Calculated properties

HSE06+D3(BJ) run on triclinic SbScSe₂Te (No. 1) finished: calculated widest gap in the density of states around EF = 0.499 eV, calculated gap between the highest occupied and lowest unoccupied levels = 0.499 eV
GGA-PBEsol run on Ba2Mg2Ga (C2/c) finished: calculated band gap Eg = 0.00 eV
HSE06 hybrid DFT run on trigonal Au₃CuNi₂Sn₆(112̄0) (No. 162), 10.7 Å slab finished: electron work function = 4.44 eV
GGA-PBEsol run on monoclinic Li₂MgSSiTe₃ (No. 8) finished: bulk modulus = 33 GPa